Simulation summary

According to a mean-field microkinetic model on r²SCAN+rVV10//rev-vdW-DF2 (worse than guessing on published processes), thermal ALD of Ru on Ru(0001) from RuOF4, then CH3CH(CH3)OH (doses: 10 Pa for 2 s then 100 Pa for 10 s, with 5 s purges) (remark: this model missed its lab check; no growth of Ru, with solid RuO2 favoured; that may be false, as this functional puts deposition too far uphill) has a net Ru gain per ALD cycle at a substrate temperature of 200 °C of 0.00 atoms/nm², a net Ru gain per ALD cycle at a substrate temperature of 300 °C of 0.00 atoms/nm² and a net Ru gain per ALD cycle at a substrate temperature of 400 °C of 0.00 atoms/nm².